Simulation summary

formula & space group & theory & calculated band gap [eV] \\
\hline
HgTl$_{2}$PbBr$_{4}$ & C2/m & GW (G₀W₀@HSE06) & 3.1 \\
Zn$_{2}$ZrTiSn$_{2}$O$_{10}$ & Cm & HSE06 & 4.4 \\